Simulation summary

orthorhombic LiTl2AuTe2 in Ibam / r2SCAN+rVV10 / energy above the ground-state hull: 68 meV atom⁻¹ / cohesive energy per atom: 2.94 eV per atom / crystal density: 8.54 g/cm^3 / energy of formation including the spin-orbit interaction: -0.369 eV per atom
Sr2Pd2Ge in Fdd2 / DFT-r2SCAN / rigidity modulus: 24.1 GPa / Young's modulus E: 63.2 GPa / Poisson's ratio ν: 0.31 / crystal density: 6.40 g/cm^3 / B: 56.3 GPa / elastic anisotropy index Aᵁ: 0.27
monoclinic Ni8GaGe2 in C2/m / DFT-r2SCAN / calculated energy band gap: 0.00 eV
Ca2Pd2Ge3 in Cmcm / DFT-r2SCAN / average partial charge on calcium by Bader partitioning: 1.39 e / average partial charge on palladium by Bader partitioning: -0.61 e / average partial charge on germanium by Bader partitioning: -0.52 e